Simulation summary

At the DFT-PBEsol level, Mn2As in P4/nmm (+1.2% uniaxial strain parallel to [110]) shows a density of states within about 0.2 eV of the Fermi level of 0.588 states/eV per atom, a spin polarisation near the Fermi level of -31.62 %, a largest spin moment on one atom of 2.926 μB, an energy relative to the unstrained cell of 1.119 meV/atom and a uniaxial stress, positive in tension of 2.540 GPa. Experiment gives unstrained Mn2As (tetragonal, P4/nmm) an ordered moment of 3.5 μB (for Mn, 290 K, Mn II site).
At the DFT-PBE level, Ni3Cu5 in P2/m (remark: doubtful) shows a density of states within about 0.2 eV of the Fermi level of 0.855 states/eV per atom.
At the DFT-r2SCAN level, YSi in Fm-3m shows a density of states within about 0.2 eV of the Fermi level of 0.836 states/eV per atom and a mean Fermi velocity of 5.841 10⁵ m/s.
According to revPBE, θ-TaN in P-6m2 (+1.6% uniaxial strain along [1-100]) has a density of states within about 0.2 eV of the Fermi level of 0.030 states/eV per atom, an energy relative to the unstrained cell of 4.616 meV/atom and a uniaxial stress, positive in tension of 8.554 GPa.
At the SCAN level, Mn6PtAl2 in P-62m (at 10 gigapascals) (remark: doubtful) shows a density of states within about 0.2 eV of the Fermi level of 1.008 states/eV per atom.
At the DFT-r2SCAN level, HfNb2 in Fd-3m shows a density of states within about 0.2 eV of the Fermi level of 1.855 states/eV per atom.
According to RPBE, Au in Fm-3m has a density of states within about 0.2 eV of the Fermi level of 0.295 states/eV per atom, a mean Fermi velocity of 13.27 10⁵ m/s, a shear modulus (Hill average) of 16.23 GPa, a Young's modulus (Hill average) of 46.61 GPa, an elastic constant C11 of 134.6 GPa and an elastic constant C12 of 114.9 GPa. As measured, it has a shear modulus of 28 GPa (fcc, 293 K), a Young's modulus of 77 GPa (298 K, commercial purity), a C11 of 187 GPa (single crystal, 298 K) and a C12 of 157 GPa (fcc).
According to DFT (LDA), rock-salt ZrP (at 7.5 gigapascals) has a density of states within about 0.2 eV of the Fermi level of 0.422 states/eV per atom and a mean Fermi velocity of 8.291 10⁵ m/s.
According to DFT-PBEsol, CrAlB3 in Cm (remark: doubtful) has a density of states within about 0.2 eV of the Fermi level of 0.167 states/eV per atom.
At the DFT-r2SCAN level, CsCl-type CoSi in Pm-3m shows a density of states within about 0.2 eV of the Fermi level of 0.344 states/eV per atom, a mean Fermi velocity of 3.397 10⁵ m/s, a spin polarisation near the Fermi level of -46.35 %, a shear modulus (Hill average) of 86.24 GPa, a Young's modulus (Hill average) of 228.7 GPa and an elastic constant C11 of 312.0 GPa.
According to rev-vdW-DF2, CuSn3O4 in P4mm (biaxial ε_∥ = +3%, (100) plane) has a density of states within about 0.2 eV of the Fermi level of 0.223 states/eV per atom and a mean in-plane stress, positive in tension of 1.516 GPa.
At the LAK level, Hf2ZrC2N in P-3m1 (in the Hf2TaC2N lattice) shows a density of states within about 0.2 eV of the Fermi level of 0.141 states/eV per atom.
At the DFT (LDA) level, TiPdSi2 in Pmn21 (+3% uniaxial strain parallel to [100]) shows a density of states within about 0.2 eV of the Fermi level of 0.460 states/eV per atom.
According to WC, BaHg2As2 in I4/mmm has a density of states within about 0.2 eV of the Fermi level of 0.206 states/eV per atom.
At the DFT-r2SCAN level, WMo3N4 in P2/m (-1.2% biaxial strain in the (010) plane) shows a density of states within about 0.2 eV of the Fermi level of 0.416 states/eV per atom, an energy relative to the unstrained cell of 6.973 meV/atom and a mean in-plane stress, positive in tension of -9.624 GPa.
According to DFT-PBE, rock-salt VN in Fm-3m has a density of states within about 0.2 eV of the Fermi level of 0.850 states/eV per atom.
At the DFT-PBE level, Sr2ZrRuO6 in C2/m (+0.75% uniaxial strain parallel to [100]) shows a density of states within about 0.2 eV of the Fermi level of 0.271 states/eV per atom, a spin polarisation near the Fermi level of -98.34 %, a largest spin moment on one atom of 1.346 μB, an energy relative to the unstrained cell of 0.452 meV/atom and a uniaxial stress, positive in tension of 1.409 GPa.
At the DFT-PBE level, Hg2PbP2 in P-4m2 shows a density of states within about 0.2 eV of the Fermi level of 0.470 states/eV per atom.
According to r²SCAN+D4, RbC8 in P6/mmm ((0001) in-plane biaxial strain of +2%, no out-of-plane cell relaxation) has a density of states within about 0.2 eV of the Fermi level of 0.227 states/eV per atom.
According to DFT-PBE, face-centered cubic Pt has a density of states within about 0.2 eV of the Fermi level of 1.887 states/eV per atom, a mean Fermi velocity of 4.080 10⁵ m/s, a shear modulus (Hill average) of 61.24 GPa, a Young's modulus (Hill average) of 169.9 GPa, an elastic constant C11 of 313.0 GPa and an elastic constant C12 of 219.4 GPa. As measured, it has a shear modulus of 61 GPa (polycrystal, 291 K, pure, cast), a Young's modulus of 168 GPa (fcc), a C11 of 347 GPa (cubic, single crystal, 298 K) and a C12 of 251 GPa (cubic, single crystal, 298 K).
According to rSCAN, Ag5NiSn2 in Pm has a density of states within about 0.2 eV of the Fermi level of 0.359 states/eV per atom.
At the DFT-PBE level, cubic perovskite CaNbO3 in Pm-3m shows a density of states within about 0.2 eV of the Fermi level of 0.246 states/eV per atom, a shear modulus (Hill average) of 67.46 GPa, a Young's modulus (Hill average) of 179.9 GPa, an elastic constant C11 of 359.8 GPa, an elastic constant C12 of 89.41 GPa and an elastic constant C44 of 40.67 GPa.
According to DFT-PBE, Ni3Zn in Pm-3m has a density of states within about 0.2 eV of the Fermi level of 1.031 states/eV per atom, a spin polarisation near the Fermi level of -44.17 % and a largest spin moment on one atom of 0.442 μB.
According to AM05, Ir2PtNiSi4 in Pm (biaxial ε_∥ = -3%, (100) plane) has a density of states within about 0.2 eV of the Fermi level of 0.269 states/eV per atom, an energy relative to the unstrained cell of 30.83 meV/atom and a mean in-plane stress, positive in tension of -11.99 GPa.
At the WC level, WC-type NbN shows a density of states within about 0.2 eV of the Fermi level of 0.115 states/eV per atom.
At the r²SCAN+D3(BJ) level, Hf2CSe2 in I4/mmm (on the lattice of Hf2CS2) (remark: doubtful) shows a density of states within about 0.2 eV of the Fermi level of 0.088 states/eV per atom.
According to SCAN, Nb2Mo2CP3 in P3m1 has a density of states within about 0.2 eV of the Fermi level of 0.285 states/eV per atom.
At the DFT-PBEsol level, NbAg in P4/nmm (biaxial ε_∥ = +1%, (001) plane) shows a density of states within about 0.2 eV of the Fermi level of 0.790 states/eV per atom, a mean Fermi velocity of 3.893 10⁵ m/s, an energy relative to the unstrained cell of 2.632 meV/atom and a mean in-plane stress, positive in tension of 2.365 GPa.
At the rSCAN level, NaCl-type LaS (at 1.5 gigapascals) shows a density of states within about 0.2 eV of the Fermi level of 0.456 states/eV per atom and a mean Fermi velocity of 8.735 10⁵ m/s.
At the rSCAN level, GaAlNAs in P3m1 ((0001) in-plane biaxial strain of -3%, no out-of-plane cell relaxation) shows a density of states within about 0.2 eV of the Fermi level of 0.113 states/eV per atom.
According to DFT-r2SCAN, Ta2MoC3 in P-3m1 has a density of states within about 0.2 eV of the Fermi level of 0.405 states/eV per atom.
According to SCAN, HfTi3N4 in R-3m (+1% uniaxial strain along [0001]) has a density of states within about 0.2 eV of the Fermi level of 0.371 states/eV per atom.